First-principles data

formula & symmetry & system & functional & remark & result \\
\hline
wurtzite gallium mononitride & P6$_3$mc & gallium-site vacancy adjacent to beryllium substituting for gallium, spin state with total moment 2 μB for defect charge 0 and 3 μB for defect charge -1 & HSE & the same atoms are lower as another defect; may be a broken-symmetry spin state; the spin is unsure; such energies were too low in their lab check & classical (Franck-Condon) emission energy for radiative electron capture at charge 0 1.74 eV; Franck-Condon photoionization energy for electron release from charge -1 2.73 eV; vertical emission energy for radiative hole capture at charge state -1 0.49 eV; E$_{abs}$ for hole photoemission to the valence band from q = 0 (vertical) 1.48 eV \\
diamond cubic Si & Fd-3m & Au on Si's site next to interstitial C, net spin 0 μB at charge -1 and 1 μB at charge -2 & HISS & the same atoms are lower as another defect; the spin is unsure; may be a broken-symmetry spin state; such values missed their lab check & classical (Franck-Condon) emission energy for radiative electron capture at charge -1 0.06 eV; Franck-Condon photoionization energy for electron release from charge -2 0.29 eV; vertical emission energy for radiative hole capture at charge state -2 1.14 eV; E$_{abs}$ for hole photoemission to the valence band from q = -1 (vertical) 1.36 eV \\
ferroelectric orthorhombic hafnium(IV) oxide & - & magnesium substituting for hafnium, spin-polarized, total moment 1 μB at charge state +1 and 0 μB at charge state 0, not the lowest-energy structure but a metastable one at charge state 0 & r²SCAN & the same atoms are lower as another defect; such energies were too low in their lab check & classical (Franck-Condon) emission energy for radiative electron capture at charge +1 3.53 eV; E$_{abs}$ for hole photoemission to the valence band from q = +1 (vertical) 1.41 eV \\
rutile (titanium(IV) oxide) & - & zinc substituting for titanium, spin-polarized, total moment 0 μB at charge state 0 and 1 μB at charge state -1, not the lowest-energy structure but a metastable one at charge state -1 & HISS & one charge is never the lowest (negative U); depends on the cell's size; the host also self-traps holes; such values missed their lab check & vertical emission energy for radiative hole capture at charge state -1 2.24 eV \\
HfZrO4 & Pc & Au on Hf's site, net spin 0 μB at charge +1 and 1 μB at charge 0 & HISS & the host also self-traps holes; such values missed their lab check & vertical emission energy for radiative hole capture at charge state 0 0.11 eV; E$_{abs}$ for hole photoemission to the valence band from q = +1 (vertical) 3.67 eV \\
BN & F-43m & Mg on B's site, net spin 1 μB at charge 0 and 0 μB at charge -1 & HSE & such energies were too low in their lab check & classical (Franck-Condon) emission energy for radiative electron capture at charge 0 4.72 eV; E$_{abs}$ for hole photoemission to the valence band from q = 0 (vertical) 1.07 eV \\
CaF2 & Fm-3m & vacancy of Ca, net spin 1 μB at charge -1 and 0 μB at charge -2 & HSE & such energies were too low in their lab check & classical (Franck-Condon) emission energy for radiative electron capture at charge -1 3.94 eV; Franck-Condon photoionization energy for electron release from charge -2 9.02 eV; vertical emission energy for radiative hole capture at charge state -2 0.43 eV; E$_{abs}$ for hole photoemission to the valence band from q = -1 (vertical) 5.50 eV \\
alpha-quartz silicon(IV) oxide & - & lithium interstitial defect adjacent to magnesium substituting for silicon, spin state with total moment 2 μB for defect charge +1 and 1 μB for defect charge 0 & HSE & the spin is unsure; such energies were too low in their lab check & classical (Franck-Condon) emission energy for radiative electron capture at charge +1 5.55 eV; Franck-Condon photoionization energy for electron release from charge 0 7.80 eV; E$_{abs}$ for hole photoemission to the valence band from q = +1 (vertical) 2.27 eV \\
bixbyite diindium trioxide & Ia-3 & technetium substituting for indium, 6-coordinate In site, mean In–O bond length 2.19 Å, spin-only moments 2 μB (charge +2) and 3 μB (charge +1), charge +1 in a higher-lying local minimum & HISS & such values missed their lab check & classical (Franck-Condon) emission energy for radiative electron capture at charge +2 0.37 eV; Franck-Condon photoionization energy for electron release from charge +1 2.95 eV \\
monoclinic ZrO2 & P21/c & C on O's site, on the O site with 3 Zr neighbours at a mean 2.09 Å, net spin 0 μB at charge +6 and 1 μB at charge +5 & HISS & it has rearranged away from the named sites; one charge is never the lowest (negative U); an unsure charge correction; the host also self-traps holes; such values missed their lab check & vertical emission energy for radiative hole capture at charge state +5 1.21 eV; E$_{abs}$ for hole photoemission to the valence band from q = +6 (vertical) 5.23 eV \\
cubic diamond (carbon) & - & hydrogen interstitial defect adjacent to magnesium at a substitutional site, spin state with total moment 1 μB for defect charge 0 and 0 μB for defect charge -1 & HISS & such values missed their lab check & classical (Franck-Condon) emission energy for radiative electron capture at charge 0 3.46 eV; Franck-Condon photoionization energy for electron release from charge -1 3.92 eV; vertical emission energy for radiative hole capture at charge state -1 2.10 eV; E$_{abs}$ for hole photoemission to the valence band from q = 0 (vertical) 2.56 eV \\
ceria (CeO2) & Fm-3m & Sc on Ce's site, net spin 3 μB at charge +2 and 2 μB at charge +1 & HSE & the same atoms are lower as another defect; such energies were too low in their lab check & classical (Franck-Condon) emission energy for radiative electron capture at charge +2 1.57 eV; E$_{abs}$ for hole photoemission to the valence band from q = +2 (vertical) 2.05 eV \\
tetragonal strontium titanium trioxide & I4/mcm & rhodium substituting for titanium, spin state with total moment 1 μB for defect charge 0 and 0 μB for defect charge -1 & HSE & depends on the cell's size; may include a distortion of the host itself; such energies were too low in their lab check & classical (Franck-Condon) emission energy for radiative electron capture at charge 0 1.24 eV; Franck-Condon photoionization energy for electron release from charge -1 2.91 eV; vertical emission energy for radiative hole capture at charge state -1 0.44 eV; E$_{abs}$ for hole photoemission to the valence band from q = 0 (vertical) 2.11 eV \\
beta-Si3N4 & P63/m & vacancy of N next to interstitial H, on the N site with 3 Si neighbours at a mean 1.73 Å, net spin 1 μB at charge +1 and 0 μB at charge 0, in a metastable form at charge 0 & HISS & one charge is never the lowest (negative U); a lower electronic state was found; such values missed their lab check & classical (Franck-Condon) emission energy for radiative electron capture at charge +1 2.64 eV; Franck-Condon photoionization energy for electron release from charge 0 5.84 eV; vertical emission energy for radiative hole capture at charge state 0 0.78 eV; E$_{abs}$ for hole photoemission to the valence band from q = +1 (vertical) 3.99 eV \\
beta-Ga2O3 & C2/m & C on O's site next to a vacancy of O, on the O site with 4 Ga neighbours at a mean 2.01 Å and the O site with 3 Ga neighbours at a mean 1.87 Å, net spin 1 μB at charge -1 and 0 μB at charge -2, in a metastable form at charge -1 & HISS & one charge is never the lowest (negative U); such values missed their lab check & classical (Franck-Condon) emission energy for radiative electron capture at charge -1 0.18 eV; Franck-Condon photoionization energy for electron release from charge -2 2.83 eV \\
HfSiO4 & I41/amd & Zn on Hf's site, net spin 2 μB at charge +2 and 1 μB at charge +1 & HISS & the same atoms are lower as another defect; such values missed their lab check & classical (Franck-Condon) emission energy for radiative electron capture at charge +2 5.93 eV; E$_{abs}$ for hole photoemission to the valence band from q = +2 (vertical) 2.28 eV \\
4H-carborundum & - & carbon-site vacancy adjacent to phosphorus substituting for carbon, both on k sites of C, spin moment 0 μB in charge state +3 and 1 μB in charge state +2 & r²SCAN & the pair isn't bound at some charges; such energies were too low in their lab check & classical (Franck-Condon) emission energy for radiative electron capture at charge +3 1.61 eV; E$_{abs}$ for hole photoemission to the valence band from q = +3 (vertical) 1.00 eV \\
w-aluminium nitride & - & silver substituting for aluminum, spin state with total moment 1 μB for defect charge -1 and 0 μB for defect charge -2 & DD-r2SCAN & such values missed their lab check & classical (Franck-Condon) emission energy for radiative electron capture at charge -1 3.03 eV; Franck-Condon photoionization energy for electron release from charge -2 4.38 eV; vertical emission energy for radiative hole capture at charge state -2 2.27 eV; E$_{abs}$ for hole photoemission to the valence band from q = -1 (vertical) 3.62 eV \\
rutile germanium(IV) oxide & - & mercury substituting for germanium, spin state with total moment 1 μB for defect charge +1 and 2 μB for defect charge 0 & HSE & such energies were too low in their lab check & classical (Franck-Condon) emission energy for radiative electron capture at charge +1 2.27 eV; E$_{abs}$ for hole photoemission to the valence band from q = +1 (vertical) 1.50 eV \\
sinoite (disilicon dinitride oxide) & - & boron substituting for silicon, spin state with total moment 2 μB for defect charge +1 and 1 μB for defect charge 0 & HISS & such values missed their lab check & classical (Franck-Condon) emission energy for radiative electron capture at charge +1 5.51 eV; E$_{abs}$ for hole photoemission to the valence band from q = +1 (vertical) 1.92 eV \\
zinc-blende gallium monophosphide & F-43m & nickel substituting for gallium, spin state with total moment 3 μB for defect charge 0 and 2 μB for defect charge -1 & DD-r2SCAN & such values missed their lab check & classical (Franck-Condon) emission energy for radiative electron capture at charge 0 1.70 eV; Franck-Condon photoionization energy for electron release from charge -1 2.03 eV; vertical emission energy for radiative hole capture at charge state -1 0.32 eV; E$_{abs}$ for hole photoemission to the valence band from q = 0 (vertical) 0.66 eV \\
A-lanthanum sesquioxide & - & carbon substituting for lanthanum, spin state with total moment 1 μB for defect charge -4 and 0 μB for defect charge -5 & DD-r2SCAN & the same atoms are lower as another defect; an unsure charge correction; such values missed their lab check & classical (Franck-Condon) emission energy for radiative electron capture at charge -4 0.10 eV; Franck-Condon photoionization energy for electron release from charge -5 2.16 eV \\
rock-salt magnesium monoxide & - & palladium substituting for magnesium, spin state with total moment 1 μB for defect charge +1 and 2 μB for defect charge 0 & HSE & such energies were too low in their lab check & classical (Franck-Condon) emission energy for radiative electron capture at charge +1 2.74 eV; Franck-Condon photoionization energy for electron release from charge 0 5.70 eV; vertical emission energy for radiative hole capture at charge state 0 0.84 eV; E$_{abs}$ for hole photoemission to the valence band from q = +1 (vertical) 3.80 eV \\
corundum (aluminum(III) oxide) & - & oxygen-site vacancy adjacent to carbon substituting for oxygen, spin-polarized, total moment 0 μB at charge state +2 and 1 μB at charge state +1, not the lowest-energy structure but a metastable one at charge state +2 & DD-r2SCAN & a lower electronic state was found; such values missed their lab check & classical (Franck-Condon) emission energy for radiative electron capture at charge +2 3.01 eV; Franck-Condon photoionization energy for electron release from charge +1 8.09 eV; vertical emission energy for radiative hole capture at charge state +1 2.06 eV; E$_{abs}$ for hole photoemission to the valence band from q = +2 (vertical) 7.14 eV \\